Simulation summary

crystal, case, theory, remark, average Born effective charge of O along the a axis [e], average Born effective charge of O along the b axis [e], mean Born effective charge Z*cc of O [e]
"TiO2 (rutile, 16 f.u.) with Zn-for-Ti substitution (×1) and interstitial Zn (×1)", "most stable configuration found, cell and ions fully relaxed, Cm symmetry, ideal rutile axes (a ≤ b)", PBEsol on r²SCAN+rVV10 geometries, not checked against measurements; the rutile cell can't hold a distortion that may lower it, -2.86, -2.90, -3.51
layered Ruddlesden-Popper perovskite Sr5Ti4O13, "(001) film clamped to the lattice of LaNiO3, space group Ccce, the ideal Ruddlesden-Popper cell's axes a ≤ b", PBEsol on r²SCAN+rVV10 geometries, not checked against measurements, -3.21, -3.21, -2.89
Ruddlesden-Popper Sr4Ti3O10 with 2 La for Sr and 2 Sc for Ti in 2 formula units, "lowest arrangement found, stress-free, space group P1, the ideal Ruddlesden-Popper cell's axes a ≤ b", PBEsol on r²SCAN+rVV10 geometries, not checked against measurements; the Ruddlesden-Popper cell can't hold tilts that may lower it, -2.88, -2.89, -2.79
perovskite BaTiO3 with 1 Nd for Ba and 1 Al for Ti in 8 formula units, "one quasi-random cell, stress-free, space group R3m, pseudocubic axes a ≤ b ≤ c", PBEsol on r²SCAN+rVV10 geometries, not checked against measurements, -3.03, -3.03, -3.03